Calculated properties

Calculations on the (11$\bar{2}$0) surface plane of rhombohedral ordered Hf$_{0.5}$Zr$_{0.5}$C (R$\bar{3}$m) (8.2 Å thick layer) with PBEsol yield a near-Fermi-level density of states (DOS, window half-width ≈ 0.2 eV) of 0.433 states/eV per atom.
With PBE, we obtain for the (11-20) surface of EuGe2-type CaSi2 (P-3m1) (5.8 Å film) a near-Fermi-level density of states (DOS, window half-width ≈ 0.2 eV) of 0.503 states/eV per atom.
Calculations on the (1 1 1) surface plane of L12 AuAg$_{3}$ (9.4 Å thick layer) with LDA (VWN) (remark: doubtful) yield a near-Fermi-level density of states (DOS, window half-width ≈ 0.2 eV) of 0.214 states/eV per atom.
Calculations on SnSiTe (P4/nmm) with LDA (VWN) yield a near-Fermi-level density of states (DOS, window half-width ≈ 0.2 eV) of 0.474 states/eV per atom.
With WC, we obtain for the (11$\bar{2}$0) surface plane of theta-TaN (P$\bar{6}$m2) (10.2 Å thick layer) a near-Fermi-level density of states (DOS, window half-width ≈ 0.2 eV) of 0.425 states/eV per atom.
Calculations on the (0 1 0) surface plane of orthorhombic scandium cobalt carbide (Sc$_{3}$CoC$_{4}$) (Immm) (6.4 Å thick layer) with PBEsol yield a near-Fermi-level density of states (DOS, window half-width ≈ 0.2 eV) of 0.660 states/eV per atom.
With LDA, we obtain for the (0 0 1) surface plane of CrB-type VB (7.4 Å thick layer) a near-Fermi-level density of states (DOS, window half-width ≈ 0.2 eV) of 0.434 states/eV per atom.
With PBEsol, we obtain for hexagonal LaCu$_{2}$ intermetallic (P6/mmm) a near-Fermi-level density of states (DOS, window half-width ≈ 0.2 eV) of 0.602 states/eV per atom and a Fermi velocity averaged over the Fermi surface of 5.418 10⁵ m/s.
Calculations on the (0001) surface plane of hexagonal Mo$_{3}$Sn intermetallic (P6$_{3}$/mmc) (7.0 Å thick layer) with PBE yield a near-Fermi-level density of states (DOS, window half-width ≈ 0.2 eV) of 0.631 states/eV per atom.
With LDA, we obtain for the (001) surface of rutile VO2 (P42/mnm) (4.3 Å film) a near-Fermi-level density of states (DOS, window half-width ≈ 0.2 eV) of 0.414 states/eV per atom, a spin polarization ratio near the Fermi energy of 96.56 % and a largest single-site spin moment (m$_{max}$) of 0.899 μB.
With r²SCAN, we obtain for the (0 0 1) surface plane of orthorhombic NiAl intermetallic (Pmmn) (20.4 Å thick layer) a near-Fermi-level density of states (DOS, window half-width ≈ 0.2 eV) of 0.544 states/eV per atom.
With PBE, we obtain for the (11-20) surface of TaSiC2 (R3m) (8.0 Å film) a near-Fermi-level density of states (DOS, window half-width ≈ 0.2 eV) of 0.225 states/eV per atom.
With PBEsol, we obtain for a (0001) film of Ag2In3 (about 12 Å thick, with Al for the outermost In) (remark: doubtful) a near-Fermi-level density of states (DOS, window half-width ≈ 0.2 eV) of 0.432 states/eV per atom.
Calculations on the (1 1 1) surface plane of alpha-Sn (15.1 Å layer with hydrogen surface passivation) with LDA (remark: doubtful) yield a near-Fermi-level density of states (DOS, window half-width ≈ 0.2 eV) of 0.026 states/eV per atom.
With PBE, we obtain for Nb2WMo2 (Fmm2) a near-Fermi-level density of states (DOS, window half-width ≈ 0.2 eV) of 0.568 states/eV per atom.
With PBEsol, we obtain for the (11-20) surface of HfTaC2 (R-3m) (4.8 Å film) a near-Fermi-level density of states (DOS, window half-width ≈ 0.2 eV) of 0.466 states/eV per atom.
Calculations on the (1 1 0) surface plane of AuCu I (12.1 Å thick layer) with RPBE (remark: doubtful) yield a near-Fermi-level density of states (DOS, window half-width ≈ 0.2 eV) of 0.241 states/eV per atom.
With PBEsol, we obtain for the (1 1 1) surface plane of W (6.4 Å thick layer) a near-Fermi-level density of states (DOS, window half-width ≈ 0.2 eV) of 0.923 states/eV per atom.
Calculations on the (0 1 0) surface plane of monoclinic zirconium niobium molybdenum carbide (Zr$_{2}$NbMoC$_{4}$) (C2/m) (6.4 Å thick layer) with PBE yield a near-Fermi-level density of states (DOS, window half-width ≈ 0.2 eV) of 0.424 states/eV per atom.
With PBEsol, we obtain for the (0001) surface plane of trigonal TaNb$_{2}$Ru$_{9}$ intermetallic (P$\bar{3}$m1) (6.7 Å thick layer) a near-Fermi-level density of states (DOS, window half-width ≈ 0.2 eV) of 1.287 states/eV per atom.
With vdW-DF-cx, we obtain for tetragonal TiAl intermetallic (P4/nmm) a near-Fermi-level density of states (DOS, window half-width ≈ 0.2 eV) of 0.956 states/eV per atom and a Fermi velocity averaged over the Fermi surface of 2.494 10⁵ m/s.
Calculations on the (0 0 1) surface plane of monoclinic chromium manganese aluminum antimonide (CrMnAlSb) (P2$_{1}$) (9.9 Å thick layer) with r²SCAN+rVV10 yield a near-Fermi-level density of states (DOS, window half-width ≈ 0.2 eV) of 0.593 states/eV per atom, a spin polarization ratio near the Fermi energy of -27.89 % and a largest single-site spin moment (m$_{max}$) of 3.598 μB.
With BLYP, we obtain for the (010) surface of Ti2HfCN2 (Imm2) (4.3 Å film) a near-Fermi-level density of states (DOS, window half-width ≈ 0.2 eV) of 0.451 states/eV per atom.
With LDA, we obtain for TiBr3 (R-3) a near-Fermi-level density of states (DOS, window half-width ≈ 0.2 eV) of 0.717 states/eV per atom, a spin polarization ratio near the Fermi energy of 99.76 % and a largest single-site spin moment (m$_{max}$) of 1.056 μB.
With PBE+D3(BJ), we obtain for a two-dimensional (2D) nanosheet of rhombohedral TiZrNTe$_{2}$ (R3m) (3-layer) a near-Fermi-level density of states (DOS, window half-width ≈ 0.2 eV) of 0.409 states/eV per atom.
Calculations on the (0 1 0) surface plane of monoclinic InSn intermetallic (C2/m) (5.1 Å thick layer) with PBEsol (remark: doubtful) yield a near-Fermi-level density of states (DOS, window half-width ≈ 0.2 eV) of 0.452 states/eV per atom.
With LDA, we obtain for a two-dimensional (2D) nanosheet of monoclinic zirconium tin selenide (ZrSnSe$_{4}$) (P2/m) (1L) a near-Fermi-level density of states (DOS, window half-width ≈ 0.2 eV) of 0.218 states/eV per atom.
Calculations on the (11$\bar{2}$0) surface plane of hexagonal AlCu intermetallic (P$\bar{6}$m2) (6.9 Å thick layer) with PBEsol yield a near-Fermi-level density of states (DOS, window half-width ≈ 0.2 eV) of 0.335 states/eV per atom.
Calculations on the (11$\bar{2}$0) surface plane of trigonal ZrV$_{2}$CN$_{2}$ (P3m1) (9.1 Å thick layer) with r²SCAN yield a near-Fermi-level density of states (DOS, window half-width ≈ 0.2 eV) of 0.495 states/eV per atom.
Calculations on a two-dimensional (2D) nanosheet of trigonal H$_{2}$CoO$_{2}$ (P$\bar{3}$m1) (2-layer) with r²SCAN+rVV10 (remark: doubtful: the average over energy may be far from the value at the Fermi level itself, and can even change the other way) yield a near-Fermi-level density of states (DOS, window half-width ≈ 0.2 eV) of 0.984 states/eV per atom.
Calculations on the (11-20) surface of rhombohedral Bi (R-3m) (11.4 Å film) with PBE (remark: doubtful) yield a near-Fermi-level density of states (DOS, window half-width ≈ 0.2 eV) of 0.129 states/eV per atom.
With PBE, we obtain for the (0 1 0) surface plane of monoclinic K$_{2}$PbSiTe$_{4}$ (C2/m) (10.5 Å thick layer) a near-Fermi-level density of states (DOS, window half-width ≈ 0.2 eV) of 0.355 states/eV per atom.